Computed values

When a (110) slab of Y3Ni (space group Pnma) (film 8.3 angstroms in thickness) is calculated with TM, the workfunction is 3.29 eV.